Relaxed structures from a DFT study of a free-standing 0.87 nm thick (111) film of TiSi2 (Fddd); with a the shortest axis and c the longest, 14 atomic layers, both faces Si-terminated and cut 0.28 Å above the next Si layer, with 4.4 H atoms/nm² adsorbed in an ordered layer on the top face

They can include metastable forms, forms that only their symmetry keeps from distorting, and reference structures, such as a clean host or a free molecule. Many lattices were held, and may come from another functional.

A film (1 H, 10 Si and 4 Ti atoms), relaxed in PBEsol:
15
Lattice="4.7607 0 0 1.2005 4.7371 0 0 0 22.7" pbc="T T F"
Si 0.803 1.765 7.532
Si 2.331 4.142 7.833
Si 3.472 1.461 8.749
Ti 4.712 3.682 9.016
Ti 1.17 0.876 10.033
Si 2.37 3.092 10.231
Si 3.573 0.299 11.199
Si 4.688 2.565 11.472
Si 2.371 4.354 12.42
Ti 2.298 1.873 12.712
Si 4.726 1.29 13.672
Ti 4.686 3.815 13.743
H 1.833 1.787 14.521
Si 2.358 3.635 14.852
Si 3.204 1.366 15.42

A film (1 H, 10 Si and 4 Ti atoms), relaxed in PBEsol:
15
Lattice="4.7607 0 0 1.2005 4.7371 0 0 0 22.7" pbc="T T F"
Si 0.911 1.78 7.557
Si 2.457 4.161 7.878
Si 3.605 1.509 8.827
Ti 4.843 3.716 9.06
Ti 1.305 0.92 10.06
Si 2.496 3.144 10.295
Si 3.706 0.312 11.246
Si 4.801 2.561 11.526
Si 2.454 4.437 12.526
Ti 2.421 1.924 12.709
Ti 4.872 3.859 13.761
Si 4.859 1.365 13.911
Si 2.603 3.245 14.883
Si 2.828 0.964 15.228
H 1.233 3.686 15.513

A film (1 H, 10 Si and 4 Ti atoms), relaxed in r2SCAN:
15
Lattice="4.7607 0 0 1.2005 4.7371 0 0 0 22.7" pbc="T T F"
Si 0.8 1.735 7.515
Si 2.466 4.183 7.838
Si 3.583 1.515 8.85
Ti 4.836 3.718 9.034
Ti 1.282 0.926 10.049
Si 2.479 3.15 10.271
Si 3.698 0.314 11.247
Si 4.775 2.564 11.511
Si 2.437 4.425 12.532
Ti 2.403 1.917 12.723
Si 4.837 1.357 13.846
Ti 4.854 3.854 13.761
Si 2.631 3.22 14.92
Si 2.955 0.98 15.286
H 1.356 3.723 15.593

A film (1 H, 10 Si and 4 Ti atoms), relaxed in PBEsol:
15
Lattice="4.7607 0 0 1.2005 4.7371 0 0 0 22.7" pbc="T T F"
Si 0.849 1.717 7.507
Si 2.386 4.085 7.822
Si 3.535 1.427 8.753
Ti 4.765 3.646 9.002
Ti 1.216 0.839 9.996
Si 2.414 3.057 10.226
Si 3.602 0.244 11.202
Si 4.737 2.472 11.476
Si 2.335 4.415 12.349
Ti 2.371 1.892 12.762
Ti 4.782 3.768 13.627
Si 4.811 1.253 14.018
Si 2.413 3.531 14.69
Si 2.549 0.845 15.083
H 2.62 1.233 16.535

A film (1 H, 10 Si and 4 Ti atoms), relaxed in r2SCAN:
15
Lattice="4.7607 0 0 1.2005 4.7371 0 0 0 22.7" pbc="T T F"
Si 0.745 1.668 7.464
Si 2.421 4.111 7.775
Si 3.537 1.435 8.799
Ti 4.779 3.65 8.978
Ti 1.213 0.85 9.984
Si 2.414 3.071 10.198
Si 3.609 0.241 11.207
Si 4.736 2.468 11.472
Si 2.324 4.426 12.346
Ti 2.382 1.898 12.784
Ti 4.786 3.757 13.625
Si 4.831 1.232 14.059
Si 2.422 3.574 14.693
Si 2.558 0.841 15.111
H 2.628 1.203 16.551
